Computed values

rev-vdW-DF2 predicts that the band of the bend of OH bonded to Si (mixed with the motion of the slab's own bonds; the lower in wavenumber of 2 such; one mode per cell) at the reacting site before the step O-H* + SiH2I2 → O-SiH2I* + HI on a-SiO₂ with 4.1 surface OH sites per nm² (cell area 1.5 nm²) (remark: not checked against measurements; one small patch, and a learned potential made the glass; less sure, as it couples to atoms that were held) has an IR intensity per cell with the field normal to the surface of 20 km/mol.
r²SCAN+rVV10 predicts that the band of the rock of CH3 bonded to S (2 modes per cell) at the reacting site after the step OH* + MeSO3H → O3SMe* + H2O on hydroxylated (1̄11)-oriented monoclinic HfO₂ surface with 2.3 × 10¹⁴ terminal and 2.3 × 10¹⁴ bridging OH per cm² (cell area 1.3 nm²) (remark: not checked against measurements; the product may have lower forms) has an IR intensity per cell with the field normal to the surface of 9.1 km/mol.
DFT (PBEsol) predicts that the band of the antisymmetric Mo-F stretch of F bonded to Mo and Ru (the higher in wavenumber of 2 such; one mode per cell) at the reacting site after the step MoF6 → MoF5* + F* on bare Ru(0001) (1.0 nm² cell) (remark: not checked against measurements; the product may have lower forms) has an IR intensity per cell with the field normal to the surface of 0.0 km/mol.
DFT (PBEsol) gives the band of the rock of AsH2 bonded to Si (one mode per cell) at the reacting site after the step AsH3(g) → AsH2* + H* (at the two atoms of one dimer (bare Si and bare Sn)) on pristine Si(001)(2×1) (cell area 2.4 nm²) (remark: not checked against measurements; the product may have lower forms; rough, from few k-points) an infrared band strength per cell, summed over the two in-plane axes of 38 km/mol.
DFT (PBEsol) gives the band of the rock of NH2 bonded to Si (one mode per cell) at the reacting site before the step N-MoCl4* + NH3 → N-MoCl3(NH2)* + HCl (earlier: MoCl5 binds at N-H and loses Cl as HCl; one surface proton had also moved) on β-Si3N4(0001) with 6.0 NH2 and 6.0 NH per nm² (1.5 nm² cell) (remark: not checked against measurements) an IR intensity per cell with the field normal to the surface of 5.1 km/mol.